| formula | symmetry | system | method | remark | result |
|---|---|---|---|---|---|
| Li3BiO4 | I-43m, cubic | - | PBEsol | - | computed bandgap energy 1.21 eV |
| PbHgS2 | C2/m, monoclinic | - | r2SCAN | doubtful | E_f -0.35 eV/atom |
| HgMnH6 | C2/m, monoclinic | - | r2SCAN+rVV10 | - | magnetic moment 0.38 μ_B/atom |
| Mn2Fe3Pt2Co | Pmm2, orthorhombic | - | SevenNet-l3i5 (machine-learned potential) | without LO-TO splitting | highest optical phonon frequency at Γ 354 cm^-1 |
| PdSn4 | Ccce, orthorhombic | +2% uniaxial strain along [100] | WC | doubtful | density of states within about 0.2 eV of the Fermi energy 0.417 states/eV per atom |
| Nb4N3 | Cmmm | - | PET-MAD-S 1.6 (machine-learned potential) | - | E_f -1.15 eV/atom |
| Li4Nb4SO7 | Cm | +2.25% biaxial strain in the (001) plane | r2SCAN | - | maximum first-shell bond length around niobium 2.451 Å; strain along the (001) plane normal -0.899 % |
| sodium zinc antimonide | P4/nmm, tetragonal | -1.5% biaxial strain in the (001) plane | LDA | - | density of states within about 0.2 eV of the Fermi energy 0.112 states/eV per atom; strain energy per atom 2.497 meV atom⁻¹; average in-plane stress (tensile positive) -1.275 GPa |